[r2SCAN+rVV10] glassy Ge27As19Te54 (remark: a learned potential made the glass): mean Born charge (As) = 0.52 e, mean Born charge (Ge) = 2.01 e, mean Born charge (Te) = -1.16 e
[r2SCAN+rVV10] glassy 75ZnO–25SiO2 (mol%) (remark: a learned potential made the glass): mean Born charge (O) = -1.87 e, mean Born charge (Si) = 3.16 e, mean Born charge (Zn) = 2.07 e
[r2SCAN+rVV10] amorphous Al57Si23K20 oxide (remark: a learned potential made the glass; the cells have voids): mean Born charge (Al) = 2.56 e, mean Born charge (K) = 1.19 e, mean Born charge (O) = -1.68 e, mean Born charge (Si) = 2.98 e
[r2SCAN+rVV10] amorphous Ta16Zr15La5Te64 oxide (remark: a learned potential made the glass): mean Born charge (La) = 4.48 e, mean Born charge (O) = -2.30 e, mean Born charge (Ta) = 6.23 e, mean Born charge (Te) = 4.11 e, mean Born charge (Zr) = 5.43 e
[r2SCAN+rVV10] glassy Si60H40 (mass density 2.170 g cm⁻³) (remark: a learned potential made the glass): mean Born charge (H) = -0.62 e, mean Born charge (Si) = 0.41 e
[r2SCAN+rVV10] glassy Si0.67La0.28Al0.05O1.357N0.318 (remark: a learned potential made the glass): mean Born charge (Al) = 2.76 e, mean Born charge (La) = 3.95 e, mean Born charge (N) = -2.30 e, mean Born charge (O) = -1.95 e, mean Born charge (Si) = 3.19 e
[r2SCAN+rVV10] glassy In20Ge10As6Se64 (remark: a learned potential made the glass): mean Born charge (As) = 2.32 e, mean Born charge (Ge) = 2.51 e, mean Born charge (In) = 3.00 e, mean Born charge (Se) = -1.55 e
[r2SCAN+rVV10] glassy Al0.5Si0.5O0.912N0.559 (remark: a learned potential made the glass): mean Born charge (Al) = 2.78 e, mean Born charge (N) = -2.21 e, mean Born charge (O) = -1.90 e, mean Born charge (Si) = 3.16 e
[r2SCAN+rVV10] amorphous La61Al39 oxynitride with 49% N (remark: a learned potential made the glass): mean Born charge (Al) = 2.49 e, mean Born charge (La) = 3.94 e, mean Born charge (N) = -3.05 e, mean Born charge (O) = -2.58 e
[r2SCAN+rVV10] glassy Sb10Se90 (remark: a learned potential made the glass): mean Born charge (Sb) = 2.68 e, mean Born charge (Se) = -0.30 e
[r2SCAN+rVV10] amorphous B67Si33 oxynitride with 50% N (remark: a learned potential made the glass): mean Born charge (B) = 2.08 e, mean Born charge (N) = -2.01 e, mean Born charge (O) = -1.74 e, mean Born charge (Si) = 3.31 e
[r2SCAN+rVV10] amorphous Sn64Ga36 oxide (remark: a learned potential made the glass): mean Born charge (Ga) = 3.08 e, mean Born charge (O) = -2.05 e, mean Born charge (Sn) = 4.10 e
[r2SCAN+rVV10] glassy 32.5In2O3–34.4ZnO–33.1SnO2 (mol%) (remark: a learned potential made the glass): mean Born charge (In) = 3.26 e, mean Born charge (O) = -2.11 e, mean Born charge (Sn) = 4.01 e, mean Born charge (Zn) = 2.15 e
[r2SCAN+rVV10] amorphous Al55Si29Na16 oxide (remark: a learned potential made the glass): mean Born charge (Al) = 2.65 e, mean Born charge (Na) = 1.10 e, mean Born charge (O) = -1.70 e, mean Born charge (Si) = 3.05 e
[r2SCAN+rVV10] amorphous As31Ge31S38 (remark: a learned potential made the glass): mean Born charge (As) = 0.04 e, mean Born charge (Ge) = 2.18 e, mean Born charge (S) = -1.82 e
[r2SCAN+rVV10] glassy 80SnO2–14.7ZnO–5.3In2O3 (mol%) (remark: a learned potential made the glass): mean Born charge (In) = 3.42 e, mean Born charge (O) = -2.10 e, mean Born charge (Sn) = 4.13 e, mean Born charge (Zn) = 2.25 e
[r2SCAN+rVV10] amorphous Si77Ca23 oxide (remark: a learned potential made the glass): mean Born charge (Ca) = 2.32 e, mean Born charge (O) = -1.68 e, mean Born charge (Si) = 3.17 e
[r2SCAN+rVV10] glassy 21.2Al2O3–32.9TiO2–15.8B2O3–30.1SiO2 (mol%) (remark: a learned potential made the glass): mean Born charge (Al) = 2.86 e, mean Born charge (B) = 2.41 e, mean Born charge (O) = -1.84 e, mean Born charge (Si) = 3.47 e, mean Born charge (Ti) = 4.10 e
[r2SCAN+rVV10] glassy Hf0.61Ba0.39O0.739N0.581 (remark: a learned potential made the glass): mean Born charge (Ba) = 2.80 e, mean Born charge (Hf) = 4.09 e, mean Born charge (N) = -2.98 e, mean Born charge (O) = -2.52 e
[r2SCAN+rVV10] glassy 46Nb2O5–54TiO2 (mol%) (remark: a learned potential made the glass): mean Born charge (Nb) = 6.37 e, mean Born charge (O) = -2.61 e, mean Born charge (Ti) = 5.45 e
[r2SCAN+rVV10] glassy Ge15As11Se55S19 (remark: a learned potential made the glass): mean Born charge (As) = 1.76 e, mean Born charge (Ge) = 2.45 e, mean Born charge (S) = -1.10 e, mean Born charge (Se) = -0.63 e
[r2SCAN+rVV10] glassy 77Ta2O5–23TeO2 (mol%) (remark: a learned potential made the glass): mean Born charge (O) = -2.48 e, mean Born charge (Ta) = 6.29 e, mean Born charge (Te) = 4.32 e
[r2SCAN+rVV10] glassy 70.8Ta2O5–17.9La2O3–11.3ZnO (mol%) (remark: a learned potential made the glass): mean Born charge (La) = 4.44 e, mean Born charge (O) = -2.41 e, mean Born charge (Ta) = 5.87 e, mean Born charge (Zn) = 2.39 e
[r2SCAN+rVV10] glassy 25.8In2O3–28.9SnO2–27.7ZnO–17.6WO3 (mol%) (remark: a learned potential made the glass): mean Born charge (In) = 3.39 e, mean Born charge (O) = -2.07 e, mean Born charge (Sn) = 4.04 e, mean Born charge (W) = 5.42 e, mean Born charge (Zn) = 2.23 e